Calculated properties

TM predicts that WMoRu3Ir3 (Amm2, orthorhombic) has a density of states within about 0.2 eV of the Fermi energy of 0.520 states/eV per atom. r2SCAN gives Ta2VMnCo2 (C2/m, monoclinic) (remark: doubtful) a ⟨d⟩ from the Mn site to its 12 NNs of 2.632 angstrom. r2SCAN gives MnP-type tungsten phosphide (Pnma, orthorhombic) (-2% biaxial strain parallel to (010)) a largest P–ligand distance in the first coordination shell of 2.771 angstrom and a strain perpendicular to the (010) plane of 1.927 %. HSE06 predicts that TiTa7 (P4/mmm, tetragonal) has a density of states within about 0.2 eV of the Fermi energy of 1.217 states/eV per atom. r2SCAN predicts that Ti2CuB2 (Cmmm) has a calculated energy gap of 0.0 eV. PET-OMAD-S (machine-learned potential) gives ScZrV2As2 (I4mm, tetragonal) an elastic modulus C44 of 81.18 GPa, a Poisson's ratio (Voigt–Reuss–Hill average) of 0.305, a polycrystalline P-wave velocity of 5.803 km/s, a speed of sound (shear waves, polycrystal) of 3.072 km/s and an elastic Debye temperature θD of 405.0 K. r2SCAN predicts that HfTiSn (I4mm, tetragonal) has a room-temperature resistivity of 62 uOhm cm. r²SCAN+rVV10 predicts that Mg2Cd3SeTe4 (R3m) (+0.8% biaxial strain in the (10-10) plane) has a volume per atom of 33 Å³/atom. PBEsol gives Sc3AlN4 (I4/mmm) (+0.5% biaxial strain in the (001) plane) a volume per atom of 11 Å³/atom. PBEsol+SOC predicts that Ti2AlN (R3m, rhombohedral) (remark: doubtful: it includes the strain energy of another functional's geometry) has a heat of formation of -1.3 eV atom⁻¹. PBEsol gives Ti3Pt3Ge2Si (I-4m2, tetragonal) a volume per atom of 17 Å³/atom. r2SCAN gives BaV2O6 (Pbam) (remark: without LO-TO splitting) an ω_max(Γ) of 987 cm⁻¹. HISS gives TiIrAl5 (P4/mmm, tetragonal) a polycrystalline shear modulus in the Voigt-Reuss-Hill approximation of 76.39 GPa, a Hill Young's modulus EH of 192.6 GPa, an elastic modulus C11 of 255.2 GPa, an elastic modulus C12 of 64.18 GPa, an elastic modulus C13 of 78.76 GPa and an elastic modulus C33 of 254.2 GPa. PBEsol+DMFT gives Y2CoCuC (P4/mmm, tetragonal) a highest long-lived on-site d-electron moment in the paramagnetic (PM) phase of 0.125 μB, a max. d-shell μ_inst of 1.475 μB and an effective mass enhancement of 1.157. PBEsol gives Ca2MgNP (P4/mmm, tetragonal) an elastic modulus C44 of 63.12 GPa, a Poisson's ratio (Voigt–Reuss–Hill average) of 0.177, a polycrystalline P-wave velocity of 7.654 km/s, a speed of sound (shear waves, polycrystal) of 4.795 km/s and an elastic Debye temperature θD of 596.2 K. AM05 gives ordered In0.5Al0.5BAs2 (Pmm2, orthorhombic) a volume per atom of 19 Å³/atom. LAK predicts that Ru4As6BiP (Cm, monoclinic) (remark: doubtful: it includes the strain energy of another functional's geometry) has a heat of formation of -0.3 eV atom⁻¹. HSE06 predicts that Ga6AlP5As2 (R3m) (on the lattice of In6AlP5As2) has a calculated direct band gap of 0.630 eV. HISS+SOC predicts that Mo3SnS7Te (P3m1, trigonal) (under uniaxial strain of +1% in the [1-100] direction, other dimensions fixed) has a density of states within about 0.4 eV of the Fermi energy of 0.058 states/eV per atom. PBEsol predicts that ordered In0.25Al0.25Ga0.5Sb (Amm2, orthorhombic) has a K0 of 49 GPa. SevenNet-0+D3(BJ) (machine-learned potential) predicts that ordered Sn0.75Ge0.25S0.5Se1.5 (P3m1, trigonal) has a lowest zone-center optical phonon frequency (negative if imaginary) of 11.79 cm⁻¹. HSE06 predicts that Sc3AuIn2 (P4/mmm, tetragonal) (remark: doubtful: it relaxed to a cell whose proportions differ from the given one's by over 8%) has an elastic modulus C33 of 98.24 GPa, an elastic modulus C44 of 55.96 GPa, a Poisson's ratio (Voigt–Reuss–Hill average) of 0.301, a polycrystalline P-wave velocity of 4.250 km/s, a speed of sound (shear waves, polycrystal) of 2.267 km/s and an elastic Debye temperature θD of 270.6 K. r2SCAN predicts that Ga2SeTe2 (Imm2, orthorhombic) (+1% biaxial strain parallel to (001)) has a static εr of 11. HSE06 predicts that Li2TiN2 (P-3m1, trigonal) (at the lattice parameters of Li2HfN2) has a calculated energy gap of 2.1 eV.